Computed values

Calculations on the Mn_Pd defect (next to 1 Bi, 7 Pd and 3 Se) in Pd4BiSe in C2/m, no. 12 (site fraction 1/16) with MACE-MPA-0 (machine-learned potential) yield a ΔE_sub of 0.02 eV.
With rVV10, we obtain for the Pb_Sb defect (site 4 of 4) in Sb4Te3 in C2/m, no. 12 (site fraction 1/24) a ΔE_sub of -0.41 eV.
Calculations on the Sb_Te defect (site 4 of 5) in CdHg3ZnTe5 in R3m, no. 160 (site fraction 1/20) with PBEsol yield a ΔE_sub of 1.27 eV.
With PET-MAD-S 1.6 (machine-learned potential), we obtain for the Cu_Au defect in HfAuN in R-3m, no. 166 (site fraction 1/8) a ΔE_sub of 0.88 eV.